Computed values

initially bare TaN(100) in its cubic phase, after O-for-N substitution of 5.2 N per nm² at 2 O per N, periodic surface cell, 0.77 nm² in area
functional: r2SCAN+rVV10
remark: a rebuilt layer, which a real surface needn't reach; the slab may be too thin; the starting surface has a lower form
number of broken back bonds in the cell: 12